DFT results

[r2SCAN+rVV10] amorphous HfO2 with 6.7×10¹⁴ OH/cm², reaction O-H* + ZrCl4 → O-ZrCl3* + HCl (first ligand exchange), A = 1.19 nm² per surface cell (remark: this method missed its lab check on barriers; one patch of a glass that a learned potential made; the saddle may be that of another motion): activation barrier (from the adsorbed state) = 1.32 eV, transition-state energy (relative to the separated reactants) = -1.43 eV, reverse barrier (from the adsorbed products) = 0.01 eV, overall barrier (largest rise from any state to a later one, desorption included) = 1.32 eV